Calculated properties

Compound; Space group; Case; experiment; Theory; Remark; Calculated smallest direct gap [eV]
hexagonal CsLiO; #194; -; -; GW (G₀W₀@PBE); -; 3.368
TiSSe; P3m1; on the lattice of HfSSe; -; DFT (PBE); -; 0.263
monoclinic MgCd2SeTe2; #8; -; -; HSE06@PBE; -; 1.835
monoclinic SiGe2N4; #11; +1% biaxial strain in the (001) plane; -; GLLB-SC; -; 4.614
trigonal AlBN2; #156; +2% biaxial strain in the (0001) plane; -; DFT (PBE); -; 4.767
PbSnAs2; R3m; -; -; PBEsol+D3(BJ); doubtful: the gap is so narrow that the bands may be crossed or inverted; 0.231
zircon-type lutetium phosphate; -; -; band gap 8.27 eV (approximate value); DFT (PBE); -; 6.067
hexagonal ordered W0.5Mo0.5O2; #187; -3% biaxial strain in the (0001) plane, other dimensions held; -; optB88-vdW; -; 1.404
monoclinic ZnAl6SiN8; #6; +1.5% biaxial strain in the (010) plane, other dimensions held; -; HSE06@PBE; -; 4.904
Li3AsO4; Pmn21; +2.4% uniaxial strain along [001]; -; HSE06@PBE; -; 6.202
monoclinic Zr3Si3N8; #6; -; -; HSE06@PBE; -; 3.284
Cs2AgScCl6; Fm-3m; -; -; DFT (PBEsol); -; 3.188
trigonal BaAg2S2; #164; -; -; HSEsol; -; 1.863
orthorhombic ordered Zr0.5Hf0.5O2; #59; on the lattice of ZrTiO4; -; DFT-LDA; -; 4.285
trigonal ordered W0.5Mo0.5Se1.5Te0.5; #156; -4.5% uniaxial strain along [1-100]; -; HSE06@PBE; -; 1.587
vacancy-ordered double perovskite cesium hexachloroplumbate(IV); -; at 6 GPa; -; HSE06 hybrid DFT; -; 1.946
cubic TiSiO4 (titanium orthosilicate); #216; -; -; DFT (PBEsol); -; 4.326
tetragonal ordered Hf0.25Zr0.25Ti0.5O2; #115; -0.8% biaxial strain in the (110) plane; -; AM05; -; 2.401
monoclinic Cd6SSe5; #8; -; -; vdW-DF-cx+U; -; 0.506
tetragonal ZrSi5N8; #82; -; -; GFN1-xTB (tight binding); -; 1.896
tetragonal ordered AlAs0.5P0.5; #115; -0.5% uniaxial strain along [110]; -; HSE06 hybrid DFT; -; 2.233
GaSb (gallium antimonide); -; -; band gap 0.72 eV (sphalerite, at Γ); DFT (PBEsol); doubtful: the gap is so narrow that the bands may be crossed or inverted; 0.015
tetragonal LaInV2O8; #119; -; -; GW (G₀W₀@PBE); -; 4.073
rutile titanium dioxide; #136; -1.5% biaxial strain in the (100) plane; unstrained TiO2 (rutile, P42/mnm): smallest direct gap 3.2 eV; HSE06 hybrid DFT; -; 3.420
tetragonal Ba2AlTaO6 (barium aluminum tantalate); #123; -; -; DFT (PBEsol); -; 1.251
GeSi3O8; P3m1; -; -; DFT (PBEsol); -; 4.546
In3Al4P3As4; R3m; +1.6% uniaxial strain along [0001]; -; r2SCAN meta-GGA; -; 1.231
rhombohedral Pb2SnTiO6; #160; -; -; PBE0; -; 4.828
rhombohedral ordered In0.5Al0.5P0.5As0.5; #160; +1% biaxial strain in the (0001) plane; -; HSE06@PBE; -; 1.510
trigonal ordered MoS0.5Se1.5; #156; -; -; PBE0@PBE; -; 2.390
tetragonal Sn2OS; #115; -; -; HSE06@PBE; -; 1.131
rhombohedral ordered Zn0.5Cd0.5SnO3; #146; +1.2% uniaxial strain along [0001]; -; HSE06@PBE; -; 2.723